First-principles data

ordered SrCuSi0.5Ge0.5 in Pmm2, no. 25 (+1% biaxial strain in the (001) plane) was studied in PBEsol, where its first-shell Sr bond distance (max.) equals 3.353 Å and its strain perpendicular to the (001) plane equals -0.961 %.
Within PBE, BaSrTi2O6 in Amm2 is found to have a first-shell Sr bond distance (max.) of 3.037 Å.
ordered Sr5Ge1.5Si1.5 in F222, no. 22 was studied in PBEsol, where its first-shell Sr bond distance (max.) equals 3.406 Å.
Within PBEsol, SrCaTiSnO6 in Pmmm, no. 47 (at 7.5 GPa) is found to have a first-shell Sr bond distance (max.) of 2.776 Å and a relative volume variation of -3.872 %.
Within PBE, SrHgPBr in Pmm2 (+2% uniaxial strain along [001]) is found to have a first-shell Sr bond distance (max.) of 3.263 Å.
SrHf5 in P2/m, no. 10 (+1.5% uniaxial strain along [010]) was studied in r2SCAN, where its first-shell Sr bond distance (max.) equals 3.624 Å and its ⟨ε_⊥⟩ equals -0.344 %.
ordered SrGa1.5Al2.5 in P2, no. 3 (at 2 GPa) was studied in PBEsol, where its first-shell Sr bond distance (max.) equals 3.546 Å and its relative volume variation equals -3.177 %.
SrHfO3 in Imma (-1% uniaxial strain along [100]) was studied in PBEsol, where its first-shell Sr bond distance (max.) equals 2.610 Å and its ⟨ε_⊥⟩ equals 0.235 %.
Within r2SCAN, Ba2SrHfTi2O9 in Cmmm (+2% biaxial strain in the (001) plane) is found to have a first-shell Sr bond distance (max.) of 2.905 Å and a strain perpendicular to the (001) plane of -1.148 %.
Sr2RhO2S2 in Imm2 (+3% biaxial strain in the (001) plane) was studied in PBE, where its first-shell Sr bond distance (max.) equals 3.477 Å and its strain perpendicular to the (001) plane equals -1.900 %.
BaSr2Ru3O9 in Cmmm, no. 65 (-4.5% biaxial strain in the (100) plane) was studied in PBE, where its first-shell Sr bond distance (max.) equals 2.937 Å and its strain perpendicular to the (100) plane equals 4.153 %.
CrB-type strontium monosilicide (+1.2% biaxial strain in the (100) plane) was studied in PBE, where its first-shell Sr bond distance (max.) equals 4.096 Å and its strain perpendicular to the (100) plane equals -0.738 %.